r2SCAN gives a Ga atom (bonded to 4 O; to 5 O without the defect; 2.59 Å from the defect) at an O vacancy with one H 4.1 Å away (charge +1; as H on metal; the missing O was bonded to 3 Ga; the metals nearest to the vacant site are Ga at 2.2 Å, Ga at 2.6 Å, Ga at 2.9 Å, Ga at 3.1 Å and Ga at 3.1 Å) in amorphous indium gallium oxide with an atomic In:Ga ratio of 1:5 (remark: not checked against measurements; a learned potential made the glass; without the cell's charged background, about 0.2 eV higher per unit of positive charge; with the core hole its sign may differ) an initial-state Ga 1s core-level binding energy shift relative to the Ga average in the defect-free film of 0.07 eV and a Ga 1s binding energy shift in the initial-state approximation, relative to the same atom without the defect of -0.03 eV.